HfMoSi (10-10) surface [P-62m, No. 189], 12.1 Å film
functional: HSE06
remark: doubtful: it includes the strain energy of another functional's geometry
surface energy: 2.49 J/m²

Sc₃Ta₂NbC₆ (010) surface [C2/m, No. 12], 4.8 Å film
functional: r2SCAN
surface energy: 3.57 J/m²

Ti₆C₂N (100) surface [P4₂/mnm, No. 136], 9.9 Å film
functional: HSE06
remark: doubtful: it includes the strain energy of another functional's geometry
surface energy: 2.97 J/m²

Ba₂Se₃ (010) surface [P-1, No. 2], 14.7 Å film
functional: r2SCAN
surface energy: 0.46 J/m²

Nb2WMoC4 [P3m1], (11-20) surface, 4.4 Å film
functional: HSE06
remark: doubtful: it includes the strain energy of another functional's geometry
surface energy: 3.23 J/m²

SrMgSn (100) surface [Pnma, No. 62], 8.1 Å film
functional: MACE-MPA-0 (machine-learned potential)
surface energy: 0.77 J/m²

InGaP2 [R-3m], (11-20) surface, 9.9 Å film
functional: r2SCAN
surface energy: 0.75 J/m²

NiAs-type TiSe (11-20) surface, 8.4 Å film
functional: WC
remark: doubtful: it includes the strain energy of another functional's geometry
surface energy: 1.18 J/m²

TiCoAl (10-10) surface [P6₃/mmc, No. 194], 7.2 Å film
functional: EAM (force field)
surface energy: 1.63 J/m²

Mg₂AgInSe₄ (010) surface [Cm, No. 8], 8.5 Å film
functional: PBEsol
surface energy: 0.37 J/m²

Cs2NiCl5 [I4mm], (100) surface, 18.0 Å film
functional: PET-OMat-S (machine-learned potential)
surface energy: 0.10 J/m²

eta-AuSn4 [Ccce], (001) surface, 9.8 Å film
functional: PBEsol
surface energy: 0.59 J/m²